Relaxed structures from a DFT study of Ni on Pt's site at the 1/2⟨110⟩ 60° dislocation in Pt (Fm-3m)

They can include metastable forms and reference structures, such as a clean host or a free molecule. Learned potentials proposed many of the starting structures, and made any amorphous part.

The defect in the dipole's cell (NiPt629), relaxed in PBEsol with the first 426 atoms held:
630
Lattice="42.2779 0 -0.6929 1.1936 27.1104 0.6847 0 0 8.3149" pbc="T T T"
Pt 24.826 0.915 -0.37
Pt 19.886 1.14 -0.294
Pt 26.504 3.087 -0.287
Pt 14.929 1.365 -0.198
Pt 28.166 5.28 -0.194
Pt 23.306 5.441 -0.23
Pt 25.012 7.633 -0.173
Pt 39.349 7.726 -0.17
Pt 31.406 2.979 -0.138
Pt 41.211 3.319 -0.053
Pt 33.006 5.25 -0.098
Pt 37.839 5.403 -0.083
Pt 29.799 7.508 -0.136
Pt 34.577 7.553 -0.115
Pt 26.667 9.852 -0.117
Pt 36.293 3.096 -0.031
Pt 23.578 12.271 -0.046
Pt 20.491 14.74 0.061
Pt 22.11 16.962 0.119
Pt 6.497 8.136 0.16
Pt 23.827 19.183 0.162
Pt 19.104 19.406 0.208
Pt 20.867 21.591 0.25
Pt 3.283 10.302 0.276
Pt 22.611 23.738 0.27
Pt 24.325 25.874 0.278
Pt 1.832 7.935 0.397
Pt 19.376 26.111 0.375
Pt 3.902 3.552 0.641
Pt 0.425 5.613 0.55
Pt 2.385 1.282 0.67
Pt 5.384 5.79 0.67
Pt 7.409 1.505 0.841
Pt 27.291 0.828 1.023
Pt 22.359 1.022 1.047
Pt 17.409 1.259 1.143
Pt 24.053 3.176 1.091
Pt 12.444 1.446 1.191
Pt 28.954 3.017 1.151
Pt 19.124 3.394 1.151
Pt 9.064 3.68 1.159
Pt 30.59 5.237 1.244
Pt 25.738 5.352 1.16
Pt 20.866 5.542 1.173
Pt 15.929 5.752 1.247
Pt 27.405 7.556 1.227
Pt 22.625 7.728 1.214
Pt 41.734 7.829 1.162
Pt 33.849 3.011 1.324
Pt 14.135 3.605 1.255
Pt 35.419 5.313 1.308
Pt 40.266 5.507 1.277
Pt 10.762 5.854 1.346
Pt 32.19 7.507 1.269
Pt 36.963 7.631 1.253
Pt 17.899 7.949 1.26
Pt 13.284 8.148 1.343
Pt 24.306 9.941 1.27
Pt 19.616 10.17 1.302
Pt 25.925 12.167 1.324
Pt 42.171 1.156 1.377
Pt 38.747 3.204 1.353
Pt 8.763 8.133 1.436
Pt 14.958 10.408 1.369
Pt 21.236 12.392 1.36
Pt 16.558 12.638 1.411
Pt 22.828 14.614 1.423
Pt 2.049 26.11 1.411
Pt 7.009 26.345 1.436
Pt 10.299 10.499 1.458
Pt 11.866 12.784 1.473
Pt 18.149 14.861 1.467
Pt 13.451 15.044 1.499
Pt 8.742 15.061 1.545
Pt 19.773 17.083 1.526
Pt 15.062 17.283 1.539
Pt 10.327 17.362 1.539
Pt 7.154 19.589 1.536
Pt 3.893 21.74 1.505
Pt 8.726 21.892 1.52
Pt 5.439 24.047 1.453
Pt 5.625 10.413 1.583
Pt 7.17 12.741 1.56
Pt 4.032 14.919 1.631
Pt 5.595 17.263 1.58
Pt 21.477 19.298 1.577
Pt 16.719 19.502 1.596
Pt 11.931 19.631 1.558
Pt 23.322 21.483 1.603
Pt 13.566 21.857 1.617
Pt 25.098 23.625 1.606
Pt 10.327 24.161 1.561
Pt 4.186 8.041 1.68
Pt 0.937 10.184 1.742
Pt 2.468 12.557 1.679
Pt 18.426 21.693 1.653
Pt 20.14 23.853 1.695
Pt 15.229 24.049 1.711
Pt 21.849 25.993 1.715
Pt 11.971 26.372 1.709
Pt 16.908 26.219 1.792
Pt 2.878 5.714 1.933
Pt 1.406 3.435 2.005
Pt 4.893 1.414 2.082
Pt 6.46 3.672 2.175
Pt 24.826 0.915 2.402
Pt 19.886 1.14 2.478
Pt 9.943 1.492 2.474
Pt 26.504 3.087 2.484
Pt 21.594 3.28 2.498
Pt 23.306 5.441 2.541
Pt 14.929 1.365 2.573
Pt 31.406 2.979 2.634
Pt 16.637 3.508 2.587
Pt 28.166 5.28 2.577
Pt 18.411 5.65 2.59
Pt 8.079 5.824 2.644
Pt 29.799 7.508 2.636
Pt 25.012 7.633 2.599
Pt 39.349 7.726 2.602
Pt 20.252 7.835 2.617
Pt 36.293 3.096 2.741
Pt 41.211 3.319 2.719
Pt 11.615 3.668 2.662
Pt 33.006 5.25 2.674
Pt 37.839 5.403 2.688
Pt 13.394 5.828 2.683
Pt 34.577 7.553 2.657
Pt 15.576 8.061 2.684
Pt 26.667 9.852 2.654
Pt 21.955 10.049 2.667
Pt 17.285 10.295 2.717
Pt 23.578 12.271 2.726
Pt 11.017 8.177 2.773
Pt 12.629 10.482 2.798
Pt 18.898 12.518 2.77
Pt 14.214 12.732 2.826
Pt 20.491 14.74 2.833
Pt 2.986 23.939 2.84
Pt 4.534 26.236 2.789
Pt 6.497 8.136 2.932
Pt 7.97 10.47 2.898
Pt 9.519 12.784 2.899
Pt 15.803 14.967 2.87
Pt 11.096 15.078 2.904
Pt 22.11 16.962 2.891
Pt 17.423 17.193 2.923
Pt 7.96 17.331 2.938
Pt 12.695 17.344 2.923
Pt 23.827 19.183 2.934
Pt 4.767 19.512 2.939
Pt 9.541 19.634 2.925
Pt 6.312 21.83 2.886
Pt 11.142 21.902 2.95
Pt 7.883 24.131 2.87
Pt 9.486 26.403 2.935
Pt 3.283 10.302 3.048
Pt 4.817 12.664 3.001
Pt 6.387 15.004 2.968
Pt 19.104 19.406 2.98
Pt 14.325 19.58 2.967
Pt 20.867 21.591 3.021
Pt 15.994 21.783 3.035
Pt 22.611 23.738 3.042
Pt 12.779 24.121 3.044
Pt 24.325 25.874 3.05
Pt 17.681 23.958 3.103
Pt 19.376 26.111 3.147
Pt 1.832 7.935 3.169
Pt 14.443 26.308 3.173
Pt 0.425 5.613 3.322
Pt 2.385 1.282 3.441
Pt 3.902 3.552 3.412
Pt 5.385 5.79 3.442
Pt 7.409 1.505 3.613
Pt 27.291 0.828 3.794
Pt 22.359 1.022 3.818
Pt 17.409 1.259 3.915
Pt 28.954 3.017 3.923
Pt 24.053 3.176 3.863
Pt 19.124 3.394 3.923
Pt 9.064 3.68 3.931
Pt 25.738 5.352 3.931
Pt 20.866 5.543 3.944
Pt 41.734 7.829 3.933
Pt 12.444 1.446 3.963
Pt 14.135 3.605 4.027
Pt 30.59 5.237 4.016
Pt 40.266 5.507 4.048
Pt 15.929 5.752 4.018
Pt 32.19 7.507 4.04
Pt 27.405 7.556 3.998
Pt 36.963 7.631 4.025
Pt 22.625 7.728 3.986
Pt 17.9 7.949 4.032
Pt 24.306 9.941 4.042
Pt 42.171 1.156 4.149
Pt 33.849 3.011 4.096
Pt 38.747 3.204 4.125
Pt 35.419 5.313 4.079
Pt 10.763 5.854 4.118
Pt 13.284 8.148 4.114
Pt 19.616 10.17 4.074
Pt 14.958 10.408 4.14
Pt 25.925 12.167 4.095
Pt 21.236 12.392 4.132
Pt 8.763 8.133 4.208
Pt 10.299 10.499 4.23
Pt 16.558 12.638 4.183
Pt 11.866 12.784 4.245
Pt 22.828 14.614 4.195
Pt 18.149 14.861 4.239
Pt 5.439 24.047 4.225
Pt 2.049 26.11 4.182
Pt 7.009 26.345 4.208
Pt 7.17 12.741 4.331
Pt 13.451 15.044 4.271
Pt 8.742 15.061 4.316
Pt 19.773 17.083 4.298
Pt 15.062 17.283 4.311
Pt 10.327 17.362 4.311
Pt 21.477 19.298 4.349
Pt 7.153 19.589 4.308
Pt 11.931 19.631 4.33
Pt 3.893 21.74 4.277
Pt 8.726 21.892 4.292
Pt 10.327 24.161 4.332
Pt 5.625 10.413 4.355
Pt 2.468 12.557 4.45
Pt 4.032 14.919 4.403
Pt 5.595 17.263 4.352
Pt 16.719 19.502 4.367
Pt 23.322 21.483 4.375
Pt 18.426 21.693 4.425
Pt 13.566 21.857 4.389
Pt 25.097 23.625 4.377
Pt 4.186 8.041 4.452
Pt 0.937 10.184 4.514
Pt 20.14 23.853 4.467
Pt 15.229 24.049 4.482
Pt 21.849 25.992 4.487
Pt 11.971 26.372 4.48
Pt 16.908 26.219 4.564
Pt 2.878 5.714 4.705
Pt 1.406 3.435 4.777
Pt 4.894 1.414 4.854
Pt 6.46 3.672 4.947
Pt 24.826 0.915 5.174
Pt 19.886 1.14 5.25
Pt 9.943 1.492 5.246
Pt 14.929 1.365 5.345
Pt 26.504 3.087 5.256
Pt 21.594 3.28 5.27
Pt 28.166 5.28 5.349
Pt 23.306 5.441 5.313
Pt 31.406 2.979 5.406
Pt 16.638 3.508 5.359
Pt 11.615 3.668 5.433
Pt 33.006 5.25 5.445
Pt 18.412 5.65 5.362
Pt 8.079 5.824 5.416
Pt 29.799 7.508 5.408
Pt 25.012 7.633 5.37
Pt 34.577 7.553 5.428
Pt 39.349 7.726 5.373
Pt 20.252 7.835 5.389
Pt 26.667 9.852 5.426
Pt 21.955 10.049 5.439
Pt 36.293 3.096 5.513
Pt 41.211 3.319 5.491
Pt 37.839 5.403 5.46
Pt 13.394 5.828 5.455
Pt 15.576 8.061 5.456
Pt 11.017 8.177 5.545
Pt 17.285 10.295 5.489
Pt 23.578 12.271 5.498
Pt 18.898 12.518 5.542
Pt 12.629 10.482 5.569
Pt 14.214 12.732 5.597
Pt 20.491 14.74 5.604
Pt 15.803 14.967 5.641
Pt 2.986 23.939 5.612
Pt 7.883 24.131 5.642
Pt 4.534 26.236 5.56
Pt 6.497 8.136 5.703
Pt 7.97 10.47 5.67
Pt 9.519 12.784 5.67
Pt 6.387 15.004 5.739
Pt 11.096 15.078 5.675
Pt 22.11 16.962 5.663
Pt 17.423 17.193 5.695
Pt 7.96 17.331 5.71
Pt 12.695 17.344 5.695
Pt 23.827 19.183 5.705
Pt 4.767 19.512 5.711
Pt 9.541 19.634 5.697
Pt 14.325 19.58 5.739
Pt 6.312 21.83 5.658
Pt 11.142 21.902 5.722
Pt 9.486 26.403 5.706
Pt 3.283 10.302 5.819
Pt 4.817 12.664 5.772
Pt 19.104 19.406 5.751
Pt 20.867 21.591 5.793
Pt 15.994 21.783 5.807
Pt 22.61 23.738 5.813
Pt 12.779 24.121 5.815
Pt 24.325 25.874 5.822
Pt 1.832 7.935 5.94
Pt 17.68 23.958 5.875
Pt 19.376 26.111 5.919
Pt 14.443 26.308 5.944
Pt 0.425 5.613 6.093
Pt 2.385 1.282 6.213
Pt 3.902 3.552 6.184
Pt 5.385 5.79 6.213
Pt 7.409 1.505 6.384
Pt 27.291 0.828 6.566
Pt 22.359 1.022 6.59
Pt 24.053 3.176 6.634
Pt 17.409 1.259 6.687
Pt 12.444 1.446 6.735
Pt 28.954 3.017 6.695
Pt 19.124 3.394 6.695
Pt 9.064 3.68 6.702
Pt 25.738 5.352 6.703
Pt 20.866 5.543 6.716
Pt 41.734 7.829 6.705
Pt 14.135 3.605 6.798
Pt 30.59 5.237 6.788
Pt 40.266 5.507 6.82
Pt 15.929 5.752 6.79
Pt 32.19 7.507 6.812
Pt 27.405 7.556 6.77
Pt 36.963 7.631 6.797
Pt 22.625 7.728 6.758
Pt 17.9 7.949 6.803
Pt 24.306 9.941 6.814
Pt 19.616 10.17 6.846
Pt 42.171 1.156 6.921
Pt 33.849 3.011 6.867
Pt 38.747 3.204 6.897
Pt 35.419 5.313 6.851
Pt 10.762 5.854 6.889
Pt 13.284 8.148 6.886
Pt 14.958 10.408 6.912
Pt 25.925 12.167 6.867
Pt 21.236 12.392 6.904
Pt 8.763 8.133 6.98
Pt 10.299 10.499 7.002
Pt 16.558 12.638 6.954
Pt 11.866 12.784 7.017
Pt 22.828 14.614 6.966
Pt 18.149 14.861 7.011
Pt 13.451 15.044 7.042
Pt 3.893 21.74 7.048
Pt 5.439 24.047 6.996
Pt 2.049 26.11 6.954
Pt 7.009 26.345 6.979
Pt 5.625 10.413 7.126
Pt 7.17 12.741 7.103
Pt 8.742 15.061 7.088
Pt 19.773 17.083 7.07
Pt 5.595 17.263 7.123
Pt 15.062 17.283 7.083
Pt 10.327 17.362 7.083
Pt 21.477 19.298 7.12
Pt 16.719 19.502 7.139
Pt 7.153 19.589 7.08
Pt 11.931 19.631 7.101
Pt 23.322 21.483 7.147
Pt 8.726 21.892 7.063
Pt 25.097 23.625 7.149
Pt 10.327 24.161 7.104
Pt 4.186 8.041 7.224
Pt 2.468 12.557 7.222
Pt 4.032 14.919 7.174
Pt 18.426 21.693 7.196
Pt 13.566 21.857 7.16
Pt 20.14 23.853 7.239
Pt 0.937 10.184 7.286
Pt 15.229 24.049 7.254
Pt 21.849 25.992 7.259
Pt 16.908 26.219 7.336
Pt 11.971 26.372 7.252
Pt 1.406 3.435 7.549
Pt 2.878 5.714 7.477
Pt 4.893 1.414 7.625
Pt 6.46 3.672 7.718
Pt 9.943 1.492 8.018
Pt 21.594 3.28 8.042
Pt 16.637 3.508 8.131
Pt 18.411 5.65 8.134
Pt 11.615 3.668 8.205
Pt 8.079 5.824 8.187
Pt 13.393 5.828 8.227
Pt 20.252 7.835 8.16
Pt 15.576 8.061 8.227
Pt 21.955 10.049 8.211
Pt 11.017 8.177 8.317
Pt 17.285 10.295 8.261
Pt 12.629 10.482 8.341
Pt 18.898 12.518 8.314
Pt 4.533 26.236 8.332
Pt 7.97 10.47 8.442
Pt 14.214 12.732 8.369
Pt 9.519 12.784 8.442
Pt 15.803 14.967 8.413
Pt 11.096 15.078 8.447
Pt 6.312 21.83 8.429
Pt 2.986 23.939 8.384
Pt 7.883 24.131 8.414
Pt 4.817 12.664 8.544
Pt 6.387 15.004 8.511
Pt 17.423 17.193 8.467
Pt 7.96 17.331 8.482
Pt 12.695 17.344 8.467
Pt 4.767 19.512 8.483
Pt 9.541 19.634 8.468
Pt 14.325 19.58 8.511
Pt 11.142 21.902 8.493
Pt 9.485 26.403 8.478
Pt 15.994 21.783 8.578
Pt 17.68 23.958 8.647
Pt 12.779 24.121 8.587
Pt 14.443 26.308 8.716
Pt 29.763 0.766 -0.286
Pt 40.859 10.076 -0.265
Pt 42.398 12.444 -0.336
Pt 39.258 14.596 -0.262
Pt 36.135 9.884 -0.16
Pt 37.697 12.234 -0.213
Pt 31.404 9.778 -0.117
Pt 28.278 12.094 -0.077
Pt 32.99 12.083 -0.123
Pt 29.863 14.354 -0.05
Pt 34.559 14.419 -0.141
Pt 34.723 0.793 -0.013
Pt 39.681 1.031 0.011
Pt 25.169 14.498 0.011
Pt 31.436 16.64 -0.039
Pt 33.006 18.996 -0.035
Pt 26.773 16.73 0.055
Pt 28.462 18.987 0.077
Pt 30.965 21.279 0.076
Pt 25.804 21.38 0.174
Pt 27.599 23.53 0.168
Pt 29.29 25.692 0.232
Pt 32.662 23.457 0.257
Pt 34.322 25.627 0.583
Pt 36.328 21.346 0.757
Pt 37.819 23.583 0.785
Pt 42.795 23.825 0.779
Pt 39.34 25.857 0.753
Pt 41.298 21.531 0.865
Pt 39.873 19.214 1
Pt 40.049 12.335 1.113
Pt 41.606 14.706 1.058
Pt 38.431 16.859 1.13
Pt 38.498 9.973 1.181
Pt 35.343 12.144 1.223
Pt 36.91 14.488 1.189
Pt 35.238 18.996 1.223
Pt 32.249 0.736 1.261
Pt 29.035 9.794 1.271
Pt 33.771 9.813 1.254
Pt 30.634 12.061 1.29
Pt 32.211 14.357 1.295
Pt 33.76 16.673 1.294
Pt 37.197 0.905 1.405
Pt 27.514 14.405 1.369
Pt 29.103 16.656 1.397
Pt 30.733 18.957 1.419
Pt 24.444 16.841 1.477
Pt 26.165 19.073 1.512
Pt 28.335 21.305 1.509
Pt 33.635 21.304 1.529
Pt 30.116 23.469 1.532
Pt 2.376 19.42 1.586
Pt 26.805 25.77 1.621
Pt 0.866 17.073 1.678
Pt 31.79 25.648 1.72
Pt 35.264 23.459 2.026
Pt 36.835 25.724 2.114
Pt 41.837 25.986 2.123
Pt 40.321 23.707 2.188
Pt 42.263 19.318 2.325
Pt 38.849 21.427 2.258
Pt 42.398 12.444 2.436
Pt 40.783 16.965 2.438
Pt 29.763 0.766 2.486
Pt 40.859 10.076 2.507
Pt 39.258 14.595 2.508
Pt 37.53 19.105 2.496
Pt 36.135 9.88 2.612
Pt 32.989 12.082 2.649
Pt 37.697 12.227 2.56
Pt 34.559 14.405 2.633
Pt 36.1 16.736 2.608
Pt 31.404 9.779 2.654
Pt 28.278 12.094 2.695
Pt 29.863 14.354 2.722
Pt 31.432 16.641 2.737
Pt 34.723 0.795 2.759
Pt 39.682 1.031 2.784
Pt 25.169 14.498 2.783
Pt 26.774 16.73 2.827
Pt 32.995 18.998 2.751
Pt 30.955 21.279 2.848
Pt 28.471 18.989 2.855
Pt 25.803 21.38 2.946
Pt 1.462 21.639 2.912
Pt 27.599 23.53 2.939
Pt 3.229 17.175 3.007
Pt 32.663 23.455 3.028
Pt 29.29 25.692 3.003
Pt 1.678 14.816 3.074
Pt 34.324 25.63 3.357
Pt 36.344 21.342 3.532
Pt 39.342 25.858 3.526
Pt 41.301 21.533 3.64
Pt 37.824 23.584 3.556
Pt 42.796 23.825 3.552
Pt 41.606 14.706 3.829
Pt 39.892 19.212 3.779
Pt 40.049 12.333 3.885
Pt 38.438 16.848 3.909
Pt 32.249 0.735 4.033
Pt 29.035 9.794 4.042
Pt 33.771 9.813 4.027
Pt 38.498 9.973 3.953
Pt 35.343 12.144 3.997
Pt 36.909 14.486 3.961
Pt 30.634 12.061 4.062
Pt 27.514 14.405 4.14
Pt 32.211 14.359 4.067
Pt 33.759 16.679 4.068
Pt 35.238 19.006 4.061
Pt 37.195 0.904 4.177
Pt 29.106 16.657 4.171
Pt 24.444 16.84 4.248
Pt 30.752 18.96 4.201
Pt 26.163 19.072 4.28
Pt 28.333 21.307 4.283
Pt 33.637 21.306 4.301
Pt 30.116 23.471 4.303
Pt 0.865 17.073 4.448
Pt 2.376 19.42 4.356
Pt 26.805 25.77 4.392
Pt 31.79 25.647 4.491
Pt 35.267 23.449 4.801
Pt 36.832 25.719 4.886
Pt 41.833 25.984 4.896
Pt 38.828 21.416 5.034
Pt 40.309 23.7 4.961
Pt 42.269 19.318 5.1
Pt 42.398 12.444 5.207
Pt 40.787 16.965 5.211
Pt 29.763 0.767 5.258
Pt 40.859 10.076 5.279
Pt 37.696 12.233 5.333
Pt 39.258 14.593 5.28
Pt 37.525 19.094 5.281
Pt 31.404 9.778 5.426
Pt 36.135 9.884 5.384
Pt 32.989 12.084 5.42
Pt 34.559 14.419 5.406
Pt 36.093 16.765 5.391
Pt 34.722 0.793 5.531
Pt 28.278 12.094 5.466
Pt 29.863 14.354 5.493
Pt 31.441 16.642 5.51
Pt 39.677 1.027 5.555
Pt 25.17 14.498 5.554
Pt 26.774 16.73 5.598
Pt 28.463 18.988 5.623
Pt 33.043 19.01 5.565
Pt 30.952 21.281 5.62
Pt 25.803 21.38 5.718
Pt 1.462 21.639 5.685
Pt 27.598 23.53 5.711
Pt 1.678 14.816 5.846
Pt 3.228 17.175 5.778
Pt 32.664 23.454 5.8
Pt 29.29 25.691 5.775
Pt 34.322 25.626 6.128
Pt 36.277 21.266 6.311
Pt 37.795 23.56 6.33
Pt 42.792 23.824 6.323
Pt 39.329 25.848 6.297
Pt 41.293 21.53 6.409
Pt 41.606 14.707 6.601
Pt 39.882 19.21 6.555
Pt 38.498 9.974 6.724
Pt 40.049 12.335 6.657
Pt 36.908 14.501 6.732
Pt 38.44 16.852 6.682
Pt 32.249 0.734 6.804
Pt 29.035 9.794 6.814
Pt 33.771 9.814 6.798
Pt 30.634 12.061 6.834
Pt 35.343 12.151 6.768
Pt 32.211 14.357 6.838
Pt 33.774 16.704 6.838
Ni 35.235 18.963 6.797
Pt 37.194 0.903 6.948
Pt 27.514 14.405 6.912
Pt 29.105 16.656 6.94
Pt 24.444 16.84 7.02
Pt 30.742 18.958 6.958
Pt 26.16 19.072 7.053
Pt 2.378 19.42 7.129
Pt 28.337 21.307 7.054
Pt 33.627 21.284 7.069
Pt 30.117 23.47 7.076
Pt 0.866 17.073 7.221
Pt 26.805 25.77 7.164
Pt 31.789 25.647 7.262
Pt 35.255 23.439 7.563
Pt 40.311 23.702 7.73
Pt 36.827 25.715 7.656
Pt 41.832 25.984 7.666
Pt 38.831 21.421 7.8
Pt 42.266 19.318 7.87
Pt 40.787 16.966 7.984
Pt 37.473 19.117 7.999
Pt 36.093 16.764 8.136
Pt 1.46 21.639 8.455
Pt 1.678 14.816 8.617
Pt 3.229 17.175 8.55
